First-principles data

Formula, Case, Method, Remark, Result
slab of Si(110) whose top-layer atoms are each capped with one H, "etch step (*Si)(*SiH)2SiF + HF(g) + NH3(g) → (*Si)(*SiH)SiF2 + *SiH2 + NH3(g) (HF breaking the Si-Si chain bond, with NH3 as the proton's relay), 1.25 nm² cell", RPBE//r2SCAN+rVV10, not checked against measurements, energy change on co-adsorbing the two unreacted molecules (negative means bound) -0.52 eV; reaction energy ΔE_r (free reactants → free products) 0.26 eV; adsorbed product complex energy with respect to the isolated reactants 0.39 eV; desorption energy of the gas-phase product -0.14 eV
(0001) face of beta-Si₃N₄ carrying 6.0 NH₂ and 6.0 NH groups per square nanometer, "etch step (*N)2(*NH)Si(OH) + HF(g) + H2O(g) → (*N)2(*NH)SiF + H2O(g) + H2O(g) (HF replacing OH, with H2O as the proton's relay), 1.50 nm² cell", r2SCAN+rVV10, not checked against measurements, energy change on co-adsorbing the two unreacted molecules (negative means bound) -1.37 eV; reaction energy ΔE_r (free reactants → free products) -0.28 eV; adsorbed product complex energy with respect to the isolated reactants -1.36 eV; desorption energy E_des of both gas-phase products 1.09 eV
amorphous InGaZnO4 with 6.9 OH per nm², "etch step *Ga + *OH + HF(g) + NH3(g) → *Ga-F + H2O(g) + NH3(g) (HF turning OH into H2O, with NH3 as the proton's relay, with its F going to Ga), 1.16 nm² cell", r2SCAN+rVV10, "not checked against measurements; one patch of a glass that a learned potential made; the surface is metastable, as it has a lower form", "total co-adsorption energy of the two molecules in the initial state, negative for binding -1.59 eV; reaction energy ΔE = E(separated products) − E(separated reactants) -0.34 eV; energy of the separated products relative to the separated reactants, at the most favourable site found -0.39 eV"
"a-SiO₂, surface OH number density = 4.1 per nm²", "etch step (*O)2SiF2 + HF(g) + HF(g) → (*O)SiF3 + *OH + HF(g) (HF breaking the Si-O back bond, with a second HF as the proton's relay; once the site has reacted with 1 HF), at a site where one Si atom starts bonded to F at 1.57, F at 1.58, O at 1.59, O at 1.61 Å, 1.45 nm² cell", ωB97M-V//r2SCAN+rVV10 with a CCSD(T) cluster correction, "not checked against measurements; one patch of a glass that a learned potential made; one site of one small amorphous model; the surface is metastable, as it has a lower form", "total co-adsorption energy of the two molecules in the initial state, negative for binding -1.16 eV; reaction energy ΔE = E(separated products) − E(separated reactants) -0.59 eV; final-state energy before desorption, relative to the separated reactants -1.08 eV; desorption energy (E_des) of the gas-phase product 0.48 eV"
Si₀.₅Ge₀.₅(100)-(2×1) with one H per dimer atom, "etch step (*Ge)2(*SiH)GeH + HF(g) + HF(g) → (*Ge)2(*SiH)GeF + HF(g) + H2(g) (HF replacing H, with a second HF as the proton's relay), 1.22 nm² cell", r2SCAN+rVV10, not checked against measurements; one random arrangement of the alloy, "total co-adsorption energy of the two molecules in the initial state, negative for binding -0.60 eV; reaction energy ΔE = E(separated products) − E(separated reactants) -0.38 eV; final-state energy before desorption, relative to the separated reactants -0.91 eV; desorption energy of the two gaseous products together 0.53 eV"
chlorinated α-Al₂O₃(0001) surface with 5.1 terminal Cl/nm² and 5.1 bridging OH/nm², "etch step *AlCl + *O + HF(g) + H2O(g) → *AlCl-F + *O-H + H2O(g) (HF splitting its H-F bond over AlCl and O, with H2O as the proton's relay), 1.37 nm² cell", r2SCAN+rVV10, not checked against measurements, energy change on co-adsorbing the two unreacted molecules (negative means bound) -1.38 eV; reaction energy ΔE_r (free reactants → free products) -0.63 eV; adsorbed product complex energy with respect to the isolated reactants -1.73 eV; desorption energy of the gas-phase product 1.10 eV
"GaN(0001), with OH on three in four of the top Ga atoms and H2O on the rest", "etch step *Ga + *OH + HF(g) + H2O(g) → *Ga-F + H2O(g) + H2O(g) (HF turning OH into H2O, with H2O as the proton's relay), 1.05 nm² cell", RPBE//r2SCAN+rVV10, "not checked against measurements; other bonds change too; the polar slab has an unscreened field; the surface is metastable, as it has a lower form", "total co-adsorption energy of the two molecules in the initial state, negative for binding -0.61 eV"
aminated m-HfO₂(001) with 3.8 bridging NH₂ and 3.8 bridging OH per nm², "etch step *Hf + *OH + HF(g) + H2O(g) → *Hf-F + H2O(g) + H2O(g) (HF turning OH into H2O, with H2O as the proton's relay), 1.06 nm² cell", ωB97M-V//r2SCAN+rVV10, "not checked against measurements; the surface is metastable, as it has a lower form", "total co-adsorption energy of the two molecules in the initial state, negative for binding -1.08 eV"